transition-state theory on rev-vdW-DF2//r2SCAN+rVV10 run on pristine (100) surface of TiN, reaction [C4H10Si]H* + MoCl5 → [C4H10Si]MoCl4* + HCl at a full inhibitor layer of butylsilane (bound by SiH3(nBu) → SiC4H11* + ½ H2; 5.6 per nm²), less one molecule per cell,, lateral cell area 1.78 nm², under 10 Pa of gas (remark: not checked against measurements; a lower path may exist; from a constrained structure, not a true saddle; other bonds change too; the adsorbed precursor is ionized, so this holds only at about one per cell; the true top may be higher; with estimated vibrations) finished: log10 of the net rate per site in s⁻¹ at 250 °C, ignoring competing reactions = -23.7, log10 of the net rate per site in s⁻¹ at 400 °C, ignoring competing reactions = -18.9, log10 of the net rate per site in s⁻¹ at 550 °C, ignoring competing reactions = -15.9
transition-state theory on HSE06-D3(BJ)//r2SCAN+rVV10 run on amorphous HfO2 with 6.7 OH per nm², reaction [C6H6N]* + InMe3 → Me* + [C6H6N]InMe2 (InMe3 = trimethylindium) at a full inhibitor layer of aniline (bound by aniline + OH* → C6H6N* + H2O; 4.2 per nm²), less one molecule per cell,, 1.19 nm² cell, gas at 10 Pa (remark: not checked against measurements; from a constrained structure, not a true saddle; one patch of a glass that a learned potential made; the products lie above the transition state; with estimated vibrations) finished: log10 of the net rate per site in s⁻¹ at 150 °C, ignoring competing reactions = -8.4, log10 of the net rate per site in s⁻¹ at 250 °C, ignoring competing reactions = -6.3, log10 of the net rate per site in s⁻¹ at 350 °C, ignoring competing reactions = -5.6
transition-state theory on optB88-vdW//r2SCAN+rVV10 run on hydroxylated (1̄11) surface of monoclinic ZrO₂, with 4.5 bridging OH groups per nm², reaction Ru(acac)3 → Ru(acac)2* + acac* (Ru(acac)3 = tris(acetylacetonato)ruthenium), lateral cell area 1.33 nm², under 10 Pa of gas (remark: r2SCAN+rVV10 missed its lab check on sticking probabilities; a lower, reacted state exists; the product can fall back, so it assumes a further step that takes 1 s; with estimated vibrations) finished: log10 of the net rate per site in s⁻¹ at 150 °C, ignoring competing reactions = 1.1, log10 of the net rate per site in s⁻¹ at 250 °C, ignoring competing reactions = -0.1, log10 of the net rate per site in s⁻¹ at 350 °C, ignoring competing reactions = -2.6, log10 of the net rate per site in s⁻¹ at 450 °C, ignoring competing reactions = -4.8
transition-state theory on rev-vdW-DF2//r2SCAN+rVV10 run on bare (0001) face of cobalt, reaction [C4H10O3P]* + Ru(tmm)(CO)3 → [C4H10O3P]Ru(tmm)(CO)2* + CO (Ru(tmm)(CO)3 = tricarbonyl(trimethylenemethane)ruthenium) at a full inhibitor layer of butylphosphonic acid (bound by BuPO3H2 → PC4H10O3* + ½ H2; 5.4 per nm²), lateral cell area 1.47 nm², under 10 Pa of gas (remark: not checked against measurements; a structure isn't fully relaxed; from a constrained structure, not a true saddle; the final products' energy is unknown; with estimated vibrations) finished: log10 of the net rate per site in s⁻¹ at 150 °C, ignoring competing reactions = -80.7, log10 of the net rate per site in s⁻¹ at 250 °C, ignoring competing reactions = -65.5, log10 of the net rate per site in s⁻¹ at 350 °C, ignoring competing reactions = -55.2
transition-state theory on optB88-vdW//r2SCAN+rVV10 run on (2×1)-reconstructed Si(100) with each dimer capped by one NH₂ and one H (NH₂ groups all on the same side of the row), reaction Si-H* + RuCp2 → Si-Ru(C5H5)* + CpH (RuCp2 = bis(cyclopentadienyl)ruthenium), lateral cell area 1.18 nm², under 10 Pa of gas (remark: r2SCAN+rVV10 missed its lab check on sticking probabilities) finished: log10 of the net rate per site in s⁻¹ at 150 °C, ignoring competing reactions = -15.3, log10 of the net rate per site in s⁻¹ at 250 °C, ignoring competing reactions = -12.1, log10 of the net rate per site in s⁻¹ at 350 °C, ignoring competing reactions = -10.0, log10 of the net rate per site in s⁻¹ at 450 °C, ignoring competing reactions = -8.4
transition-state theory on rev-vdW-DF2//r2SCAN+rVV10 run on bare TiC(100), reaction Ru(EtCp)2 → Ru(EtCp)* + EtCp* (Ru(EtCp)2 = bis(ethylcyclopentadienyl)ruthenium), 1.21 nm² cell, gas at 10 Pa (remark: this method missed its lab check on sticking probabilities; a structure isn't fully relaxed; crowded by its periodic images; with estimated vibrations) finished: log10 of the net rate per site in s⁻¹ at 150 °C, ignoring competing reactions = -16.3, log10 of the net rate per site in s⁻¹ at 250 °C, ignoring competing reactions = -13.4, log10 of the net rate per site in s⁻¹ at 350 °C, ignoring competing reactions = -11.5, log10 of the net rate per site in s⁻¹ at 450 °C, ignoring competing reactions = -10.2
transition-state theory on HSE06-D3(BJ)//r2SCAN+rVV10 run on amorphous SiO₂ surface bearing 4.1 OH groups per nm², reaction O-H* + GaMe3 → O-GaMe2* + CH4 (GaMe3 = trimethylgallium) at a full inhibitor layer of (dimethylamino)trimethylsilane (bound by SiMe3(NMe2) + H* → SiC3H9* + C2H7N; 2.8 per nm²), lateral cell area 1.45 nm², under 10 Pa of gas (remark: not checked against measurements; one patch of a glass that a learned potential made; the slab has a lower form; with estimated vibrations) finished: log10 of the net rate per site in s⁻¹ at 150 °C, ignoring competing reactions = -17.0, log10 of the net rate per site in s⁻¹ at 250 °C, ignoring competing reactions = -14.3, log10 of the net rate per site in s⁻¹ at 350 °C, ignoring competing reactions = -12.5
transition-state theory on optB88-vdW//r2SCAN+rVV10 run on a-WO₃ with 4.1 OH/nm² (W native oxide model), reaction O-[C5H13O2Si]* + MoO2Cl2 → O-MoOCl2(O[C5H13O2Si])* at a full inhibitor layer of trimethoxy(propyl)silane (bound by Si(nPr)(OMe)3 + H* → SiC5H13O2* + CH4O; 2.0 per nm²), less one molecule per cell,, lateral cell area 1.46 nm², under 10 Pa of gas (remark: not checked against measurements; from a constrained structure, not a true saddle; one patch of a glass that a learned potential made; the product can fall back, so it assumes a further step that takes 1 s; with estimated vibrations) finished: log10 of the net rate per site in s⁻¹ at 250 °C, ignoring competing reactions = -12.3, log10 of the net rate per site in s⁻¹ at 400 °C, ignoring competing reactions = -12.7, log10 of the net rate per site in s⁻¹ at 550 °C, ignoring competing reactions = -12.9
transition-state theory on optB88-vdW//r2SCAN+rVV10 run on wz-CoO(0001) with 5.7 bridging OH nm⁻², as a model of the native oxide on cobalt, reaction O-H* + Mo(cht)(CO)3 → O-Mo(CO)3(cht·H)* (Mo(cht)(CO)3 = tricarbonyl(cycloheptatriene)molybdenum), lateral cell area 1.40 nm², under 10 Pa of gas (remark: r2SCAN+rVV10 missed its lab check on sticking probabilities; includes a rearrangement of the surface; the adsorbed molecule has a nearly broken bond; the product can fall back, so it assumes a further step that takes 1 s; this method nearly closes the oxide's gap; with estimated vibrations) finished: log10 of the net rate per site in s⁻¹ at 150 °C, ignoring competing reactions = -9.4, log10 of the net rate per site in s⁻¹ at 250 °C, ignoring competing reactions = -8.4, log10 of the net rate per site in s⁻¹ at 350 °C, ignoring competing reactions = -9.3, log10 of the net rate per site in s⁻¹ at 450 °C, ignoring competing reactions = -10.0
transition-state theory on optB88-vdW//r2SCAN+rVV10 run on bare (110) face of tungsten, reaction [C5H7O2]* + Hf(MeCp)2Me2 → Me* + [C5H7O2]Hf(MeCp)2Me* (Hf(MeCp)2Me2 = dimethylbis(methylcyclopentadienyl)hafnium) at a full inhibitor layer of acetylacetone (enol) (bound by Hacac → C5H7O2* + ½ H2; 2.7 per nm²), lateral cell area 1.48 nm², under 10 Pa of gas (remark: not checked against measurements; a higher saddle may lie on the way; an unconfirmed saddle; the product can fall back, so it assumes a further step that takes 1 s; with estimated vibrations) finished: log10 of the net rate per site in s⁻¹ at 150 °C, ignoring competing reactions = -21.0, log10 of the net rate per site in s⁻¹ at 250 °C, ignoring competing reactions = -17.6, log10 of the net rate per site in s⁻¹ at 350 °C, ignoring competing reactions = -16.6
transition-state theory on HSE06-D3(BJ)//r2SCAN+rVV10 run on a-Si₃N₄ with 4.3 F/nm² and 4.3 NH/nm², reaction N-H* + Ru(dmbd)(CO)3 → N-Ru(CO)3(dmbd·H)* (Ru(dmbd)(CO)3 = tricarbonyl(2,3-dimethylbutadiene)ruthenium), lateral cell area 1.16 nm², under 10 Pa of gas (remark: r2SCAN+rVV10 missed its lab check on sticking probabilities; its edge-sharing tetrahedra may be unusually reactive; one patch of a glass that a learned potential made; the product can fall back, so it assumes a further step that takes 1 s; the slab has a lower form; with estimated vibrations) finished: log10 of the net rate per site in s⁻¹ at 150 °C, ignoring competing reactions = -16.6, log10 of the net rate per site in s⁻¹ at 250 °C, ignoring competing reactions = -14.0, log10 of the net rate per site in s⁻¹ at 350 °C, ignoring competing reactions = -13.8, log10 of the net rate per site in s⁻¹ at 450 °C, ignoring competing reactions = -13.9
transition-state theory on r2SCAN+rVV10 run on amorphous Ta₂O₅ with 4.7 OH·nm⁻² following the surface reaction O-H* + Ru(cymene)(chd) → O-Ru(cymene)(chd·H)*, reaction Ru(cymene)(chd·H)* + H2 → RuH(cymene)(chd·H)* + H* (with that H on an atom that held the fragment), lateral cell area 1.27 nm², under 10 Pa of gas (remark: not checked against measurements; a by-product's leaving isn't counted; a lower path may exist; a product has no bond to the surface, and might desorb; one patch of a glass that a learned potential made; other bonds change too; the product can fall back, so it assumes a further step that takes 1 s; the slab has a lower form; with estimated vibrations) finished: log10 of the net rate per site in s⁻¹ at 150 °C, ignoring competing reactions = -8.7, log10 of the net rate per site in s⁻¹ at 250 °C, ignoring competing reactions = -7.3, log10 of the net rate per site in s⁻¹ at 350 °C, ignoring competing reactions = -7.9, log10 of the net rate per site in s⁻¹ at 450 °C, ignoring competing reactions = -8.3
transition-state theory on rev-vdW-DF2//r2SCAN+rVV10 run on bare Ru(0001), reaction [C8H18O3P]H* + Hf(NMe2)4 → [C8H18O3P]Hf(NMe2)3* + HNMe2 (Hf(NMe2)4 = tetrakis(dimethylamido)hafnium) at a full inhibitor layer of octylphosphonic acid (bound by OctPO3H2 → PC8H18O3* + ½ H2; 5.7 per nm²), 1.57 nm² cell, gas at 10 Pa (remark: not checked against measurements; a lower path may exist; an inhibitor lifts off the surface, over an unknown barrier; from a constrained structure, not a true saddle; the final products' energy is unknown; with estimated vibrations) finished: log10 of the net rate per site in s⁻¹ at 150 °C, ignoring competing reactions = -119.1, log10 of the net rate per site in s⁻¹ at 250 °C, ignoring competing reactions = -97.7, log10 of the net rate per site in s⁻¹ at 350 °C, ignoring competing reactions = -83.0
transition-state theory on optB88-vdW//r2SCAN+rVV10 run on bare (111) face of copper, reaction HfCp(NMe2)3 → C11H22HfN3* + H* (by C-H scission; HfCp(NMe2)3 = (cyclopentadienyl)tris(dimethylamido)hafnium) at a full inhibitor layer of octylphosphonic acid (bound by OctPO3H2 → PC8H18O3* + ½ H2; 5.4 per nm²), lateral cell area 1.48 nm², under 10 Pa of gas (remark: not checked against measurements; a surface atom is drawn up, over an unknown barrier; from a constrained structure, not a true saddle; its electronic state is in doubt; the final products' energy is unknown; with estimated vibrations) finished: log10 of the net rate per site in s⁻¹ at 150 °C, ignoring competing reactions = -44.1, log10 of the net rate per site in s⁻¹ at 250 °C, ignoring competing reactions = -36.2, log10 of the net rate per site in s⁻¹ at 350 °C, ignoring competing reactions = -30.8
transition-state theory on rev-vdW-DF2//r2SCAN+rVV10 run on native oxide of molybdenum, modeled as amorphous MoO₃ with 4.1 OH per nm², reaction Ru(tmm)(CO)3 → Ru(tmm)(CO)2* + CO (Ru(tmm)(CO)3 = tricarbonyl(trimethylenemethane)ruthenium) at a full inhibitor layer of pyridine (bound by pyridine → C5H4N* + H*; 2.0 per nm²), less one molecule per cell,, lateral cell area 1.46 nm², under 10 Pa of gas (remark: not checked against measurements; from a constrained structure, not a true saddle; one patch of a glass that a learned potential made; with estimated vibrations) finished: log10 of the net rate per site in s⁻¹ at 150 °C, ignoring competing reactions = -13.8, log10 of the net rate per site in s⁻¹ at 250 °C, ignoring competing reactions = -11.1, log10 of the net rate per site in s⁻¹ at 350 °C, ignoring competing reactions = -9.3
transition-state theory on optB88-vdW//r2SCAN+rVV10 run on Ge(100)-(2×1) with two H per dimer, one on each dimer atom, reaction Ge-H* + SiCl4 → Ge-SiCl3* + HCl, lateral cell area 1.28 nm², under 10 Pa of gas (remark: r2SCAN+rVV10 missed its lab check on sticking probabilities; with estimated vibrations) finished: log10 of the net rate per site in s⁻¹ at 150 °C, ignoring competing reactions = -13.8, log10 of the net rate per site in s⁻¹ at 250 °C, ignoring competing reactions = -11.1, log10 of the net rate per site in s⁻¹ at 350 °C, ignoring competing reactions = -9.2, log10 of the net rate per site in s⁻¹ at 450 °C, ignoring competing reactions = -7.8
transition-state theory on rev-vdW-DF2//r2SCAN+rVV10 run on clean c-TaN(100), distorted, reaction BuSH → SBu* + H* (by S-H scission, with the H going to the surface's N; BuSH = butanethiol), lateral cell area 1.54 nm², under 10 Pa of gas (remark: this method missed its lab check on sticking probabilities; a structure isn't fully relaxed; its electronic state is in doubt; the ideal slab's distortion is peculiar to this cell; the product can fall back, so it assumes a further step that takes 1 s; with estimated vibrations) finished: log10 of the net rate per site in s⁻¹ at 150 °C, ignoring competing reactions = -0.6, log10 of the net rate per site in s⁻¹ at 250 °C, ignoring competing reactions = -3.0, log10 of the net rate per site in s⁻¹ at 350 °C, ignoring competing reactions = -4.8, log10 of the net rate per site in s⁻¹ at 450 °C, ignoring competing reactions = -6.1
transition-state theory on optB88-vdW//r2SCAN+rVV10 run on model ruthenium native oxide, disordered RuO₂ on Ru(0001), OH density 3.8 per nm², reaction [C6H5N]H* + Ru(EtCp)2 → [C6H5N]Ru(EtCp)* + EtCpH (Ru(EtCp)2 = bis(ethylcyclopentadienyl)ruthenium) at a full inhibitor layer of aniline (bound by aniline + OH* → C6H6N* + H2O; 3.8 per nm²), less one molecule per cell,, lateral cell area 1.57 nm², under 10 Pa of gas (remark: not checked against measurements; its electronic state is in doubt; one patch of a glass that a learned potential made; with estimated vibrations) finished: log10 of the net rate per site in s⁻¹ at 150 °C, ignoring competing reactions = -24.6, log10 of the net rate per site in s⁻¹ at 250 °C, ignoring competing reactions = -17.7, log10 of the net rate per site in s⁻¹ at 350 °C, ignoring competing reactions = -14.8
transition-state theory on r2SCAN+rVV10 run on bare (111) face of iridium, reaction Ru(EtCp)2 → Ru(EtCp)* + EtCp* (Ru(EtCp)2 = bis(ethylcyclopentadienyl)ruthenium) at a full inhibitor layer of (dimethylamino)trimethylsilane (bound by SiMe3(NMe2) → SiC5H14N* + ½ H2; 1.9 per nm²), lateral cell area 1.59 nm², under 10 Pa of gas (remark: not checked against measurements; a higher saddle may lie on the way; from a constrained structure, not a true saddle; the inhibitors move aside, over an unknown barrier; the product can fall back, so it assumes a further step that takes 1 s; the top may be a constrained point on the way into the layer; with estimated vibrations) finished: log10 of the net rate per site in s⁻¹ at 150 °C, ignoring competing reactions = -32.2, log10 of the net rate per site in s⁻¹ at 250 °C, ignoring competing reactions = -28.9, log10 of the net rate per site in s⁻¹ at 350 °C, ignoring competing reactions = -26.6
transition-state theory on HSE06-D3(BJ)//r2SCAN+rVV10 run on hydroxylated hexagonal La₂O₃(0001) slab with a surface OH concentration of 10.0 nm⁻², reaction MoO2Cl2 → MoO2Cl* + Cl* at a full inhibitor layer of butanethiol (bound by BuSH + OH* → C4H9S* + H2O; 5.8 per nm²), less one molecule per cell,, lateral cell area 1.20 nm², under 10 Pa of gas (remark: not checked against measurements; from a constrained structure, not a true saddle; in the adsorbed product the ligand only bridges to the surface; the product can fall back, so it assumes a further step that takes 1 s; the slab has a lower form; the surface has many forms, and lower ones may exist; the top may be a constrained point on the way into the layer; the top of the way in, as none of the reaction's own was located; with estimated vibrations) finished: log10 of the net rate per site in s⁻¹ at 250 °C, ignoring competing reactions = -5.2, log10 of the net rate per site in s⁻¹ at 400 °C, ignoring competing reactions = -7.3, log10 of the net rate per site in s⁻¹ at 550 °C, ignoring competing reactions = -8.6
transition-state theory on optB88-vdW//r2SCAN+rVV10 run on bare (110) face of molybdenum, reaction C3H8N* + H2 → NMe3 + H* at a full inhibitor layer of trimethylamine (bound by NMe3 → C3H8N* + ½ H2; 3.3 per nm²), lateral cell area 1.54 nm², under 10 Pa of gas (remark: r2SCAN+rVV10 missed its lab check on layers' densities and losses; the loss may only thin the layer; the saddle may be that of another motion) finished: log10 of the net rate per site in s⁻¹ at 150 °C, ignoring competing reactions = -6.1, log10 of the net rate per site in s⁻¹ at 250 °C, ignoring competing reactions = -2.3, log10 of the net rate per site in s⁻¹ at 350 °C, ignoring competing reactions = 0.2, log10 of the net rate per site in s⁻¹ at 450 °C, ignoring competing reactions = 1.4
transition-state theory on rev-vdW-DF2//r2SCAN+rVV10 run on bare C54 TiSi₂(001) surface, reaction C4H10O3P* + H2O → BuPO3H2 + OH* at a full inhibitor layer of butylphosphonic acid (bound by BuPO3H2 → PC4H10O3* + H*; 3.8 per nm²), lateral cell area 1.57 nm², under 10 Pa of gas (remark: r2SCAN+rVV10 missed its lab check on layers' densities and losses; includes a rearrangement of the surface; the loss may only thin the layer; the saddle may be that of another motion; the slab has a lower form) finished: log10 of the net rate per site in s⁻¹ at 150 °C, ignoring competing reactions = -23.5, log10 of the net rate per site in s⁻¹ at 250 °C, ignoring competing reactions = -17.3, log10 of the net rate per site in s⁻¹ at 350 °C, ignoring competing reactions = -13.1, log10 of the net rate per site in s⁻¹ at 450 °C, ignoring competing reactions = -10.1